Simulation summary

formula  symmetry  system  method  result
ordered Mo0.5W0.5S2  No. 187  -1% biaxial strain in the (0001) plane  rev-vdW-DF2  lattice parameter a 3.119 Å; c-axis length 12.46 Å
NbP  P-6m2  under +1.5% of biaxial strain in the (0001) plane  DFT-PBEsol  lattice parameter a 3.340 Å; c-axis length 3.283 Å
ordered W0.75Mo0.25SeTe  No. 8  antimony dopant on a tellurium site (site 1 of 4), 25% Sb doping  PBE+D3(BJ)  lattice parameter a 27.62 Å; b lattice parameter 3.348 Å; c-axis length 5.808 Å; avg. dopant–NN distance (3 neighbors) 2.790 Å; volumetric strain based on volume per atom -1.024 %
TiSi2O6  No. 5  -  DFT-r2SCAN  lattice parameter a 9.309 Å; b lattice parameter 4.909 Å; c-axis length 5.630 Å; density 2.583 g/cm^3; mean nearest-neighbor separation 1.639 Å; lattice parameter β (conventional cell) 91.03 deg